Computed values

With HSEsol, we obtain for the (001) surface of PdNi4Cu4 (I4/mmm) (5.3 Å film) a net magnetic moment of 0.41 μB/atom.
With DFT-r2SCAN, we obtain for a (10-11)-oriented Mn$_2$PbCl$_6$ surface (P-31m, #162) (12.4 Å film) a surface energy of 0.21 J/m2.
Calculations on a substitutional antimony impurity at the bismuth site in BiRb$_2$CsF$_6$ (R3, #146) (1 in 4) with DFT-HSE06 yield a calculated widest gap near the Fermi level of 5.431 eV and a calculated gap between filled and empty levels of 5.431 eV.
Calculations on Fe substituting for Tc in LiCa2TcH6 (Fm-3m) (1 in 4) with DFT-PBEsol yield a net spin moment of the cell of 1 μB and a largest spin moment on one atom of 0.640 μB.
Calculations on a (110)-oriented Al$_5$AuRu$_4$ surface (P4/mmm, #123) (4.3 Å film) with DFT (LDA) (remark: doubtful: it includes the strain energy of another functional's geometry) yield a surface energy of 2.57 J/m2.
With HISS, we obtain for Pt$_2$ZrSr (P4/mmm, #123) a calculated band gap of 0.00 eV.
With PBEsol+DMFT, we obtain for a (100)-oriented Rh$_2$KP$_2$ surface (I4/mmm, #139) (3.9 Å film) a largest lasting moment of a d shell in the paramagnet of 0.067 μB, a largest instantaneous moment of a d shell of 1.179 μB and a mass enhancement of the quasiparticles of 1.063.
Calculations on a (100)-oriented SnAu$_2$BaSb surface (I-4m2, #119) (4.7 Å film) with DFT-PBEsol yield a calculated band gap of 0.00 eV.
Calculations on a neutral As interstitial in Pb2AsI (R3m) (28-atom cell, from the pure elements) with AM05 (remark: doubtful: it includes the strain energy of another functional's geometry) yield a formation energy of 1.15 eV.
Calculations on the (10-10) surface of FeCo8Ni3 (P-31m) (11.1 Å film) with MEAM (force field) yield a surface energy of 2.11 J/m2.
With DFT-PBEsol, we obtain for a substitutional bismuth impurity at the magnesium site in TiMgF$_6$ (R-3, #148) (1 in 4) a net spin moment of the cell of 1 μB and a largest spin moment on one atom of 0.250 μB.
With DFT-HSE06, we obtain for a (100)-oriented TlHF$_2$ surface (I4/mcm, #140) (5.9 Å film) a calculated band gap of 5.00 eV.
Calculations on BaCaCuBiO5 (P4mm) with DFT-PBEsol yield a density of states within about 0.4 eV of the Fermi level of 0.240 states/eV per atom and a largest spin moment on one atom of 0.000 μB.
With DFT-r2SCAN, we obtain for a neutral gold antisite on the lanthanum site (14-fold site) in AuPd$_2$La$_5$ (I4/mcm, #140) (32-atom cell) a mean outward shift of the defect site's first shell of neighbours of -0.125 Å and a largest shift of a host atom of 0.323 Å.
With PET-OMat-S (machine-learned potential), we obtain for Co$_5$Ba$_2$Ge$_4$ (C2/m, #12) a bulk modulus of 69 GPa.
With DFT-PBEsol, we obtain for BiPt$_{14}$Si$_{20}$ (Pm, #6) (middle pair) a density of states within about 0.4 eV of the Fermi level of 0.318 states/eV per atom.